First-principles data

Task: estimate the HSE06 result for substitutional gallium on the tin site in trigonal InSnSb (P3m1, no. 156) (25% Ga).
Answer: density of states within about 0.4 eV of the Fermi energy 0.319 states/eV per atom

Q: What does WC give for the (110) surface of tetragonal RhPd4Ni4 (I4/mmm, no. 139) (11.2 Å film)?
A: The density of states within about 0.2 eV of the Fermi energy is 1.458 states/eV per atom and the largest single-site spin moment (m_max) is 0.941 Bohr magnetons.

Q: What does r2SCAN0 give for hexagonal ordered RbAgSe0.5Te0.5 (P-6m2, no. 187)?
A: The computed maximum bandgap in the neighbourhood of the Fermi energy is 1.635 eV and the computed energy of the lowest unoccupied state relative to the highest occupied state is 1.635 eV.

Q: What does HSE06 give for monoclinic ordered Zr0.5Ti1.5Pd2InSb (C2, no. 5)?
A: The volume is 19.9 A^3/atom.

Q: What does HISS+SOC give for substitutional sulfur on the selenium site (site 1 of 2) in a sheet of ReSeTe (1 in 12) (remark: doubtful)?
A: The ionization potential (IP) is 5.44 eV.

Q: What does r2SCAN give for a neutral titanium-on-niobium antisite in rhombohedral Hf2NbTi2C5 (R-3m, no. 166) (40-atom cell)?
A: The density of states within about 0.4 eV of the Fermi energy is 0.191 states/eV per atom.

Q: What does LDA give for cubic SnZn3S4 (P-43m, no. 215)?
A: The volume is 21.6 A^3/atom.

Q: What does PBEsol give for Ba substituting for Rb in Rb2PdI6 (Fm-3m) (1 in 8) (remark: doubtful)?
A: The substitution energy E_sub is -2.57 eV.

Task: estimate the MACE-MPA-0 (machine-learned potential) result for a neutral vacant copper site (site 1 of 2) in tetragonal Ti2IrPtCu2Al2 (P-4m2, no. 115) (32-atom cell, from the pure elements) (remark: doubtful: it relaxed to a cell whose proportions differ from the given one's by over 8%).
Answer: formation energy 0.25 eV

Task: estimate the PBEsol result for substitutional antimony on the titanium site in orthorhombic SrTiO3 (STO) (Imma, no. 74) (1 in 6).
Answer: computed maximum bandgap in the neighbourhood of the Fermi energy 2.449 eV and computed energy of the lowest unoccupied state relative to the highest occupied state 0.000 eV
Measurements on undoped SrTiO3 (perovskite) find a band gap of 3.2 eV (indirect, approximate).

Q: What does HSE06 give for the neutral hydrogen interstitial in tetragonal YPt2Cu (P4/mmm, no. 123) (32-atom cell, from the pure elements) (remark: doubtful: it includes the strain energy of another functional's geometry)?
A: The formation energy is 0.60 eV.

Task: estimate the PBEsol result for rhombohedral Ta2V3Ni (R-3m, no. 166).
Answer: cell parameter a 4.865 Å and cell parameter along the c axis 12.37 Å

Task: estimate the PBEsol result for the (100) surface of MoNi5 (Cmmm) (3.6 Å film).
Answer: electron work function 5.04 eV

Q: What does PBEsol give for a neutral niobium-on-aluminum antisite in monoclinic AlNbO4 (aluminium niobate) (P2/c, no. 13) (48-atom cell)?
A: The total spin magnetic moment of the cell is 2 Bohr magnetons and the largest single-site spin moment (m_max) is 0.474 Bohr magnetons.

Q: What does r2SCAN give for substitutional lutetium on the lanthanum site in orthorhombic LaPtAuAl5 (Imm2, no. 44) (1 in 4)?
A: The density of states within about 0.4 eV of the Fermi energy is 0.291 states/eV per atom.

Task: estimate the r2SCAN result for substitutional arsenic on the silicon site (site 2 of 4) in monoclinic SnSi2 (P2/m, no. 10) (1 in 16).
Answer: substitution energy E_sub 0.15 eV

Q: What does vdW-DF-C09 give for the (10-11) surface of rhombohedral AuAg4 (R-3m, no. 166) (7.4 Å film)?
A: The density of states within about 0.2 eV of the Fermi energy is 0.267 states/eV per atom.

Task: estimate the HSE06 result for the (001) surface of Rb2TlBr3 (Immm) (14.3 Å film).
Answer: computed lowest direct bandgap 4.588 eV

Task: estimate the rVV10 result for rhombohedral CrSb3S8 (R-3m, no. 166).
Answer: density of states within about 0.4 eV of the Fermi energy 0.320 states/eV per atom, near-E_F spin polarization -9.26 % and largest single-site spin moment (m_max) 2.143 Bohr magnetons

Task: estimate the PBEsol result for the (100) surface of orthorhombic Cu2BSe3 (Cmc2_1, no. 36) (11.0 Å film).
Answer: computed band gap 0.00 eV

Q: What does TASK give for a nanosheet of monoclinic CdSn2I6 (C2/m, no. 12) (1 layer)?
A: The E_vac − E_CBM is 3.10 eV.

Q: What does HSE06+D3(BJ) give for a neutral vacant iodine site in trigonal La2PbI2 (P-3m1, no. 164) (35-atom cell, from the pure elements) (remark: doubtful: it includes the strain energy of another functional's geometry)?
A: The formation energy is 4.08 eV.

Task: estimate the HSE06 result for the (11-20) surface of trigonal RbMnVCl6 (P312, no. 149) (9.5 Å film) (remark: doubtful: the cells may differ in a second way, such as a distortion that only some of them made, so their differences needn't come from the stated change).
Answer: ionization potential (IP) 7.46 eV

Q: What does PET-OMAD-S (machine-learned potential) give for the (100) surface of orthorhombic IrIn3 (Pnma, no. 62) (11.2 Å film)?
A: The surface formation energy is 1.12 J/m2.